First-principles data

Calculations on L12 FeNi3 (Pm-3m) with r2SCAN yield a B0 of 211 GPa.
Calculations on YScN₂ (P4/mmm) with LDA yield a B0 of 198 GPa.
With LDA, we obtain for SnSi7 (P-43m) a B0 of 87 GPa.
With SevenNet-0+D3(BJ) (machine-learned potential), we obtain for MgZnHf₂O₆ (R3) a B0 of 158 GPa.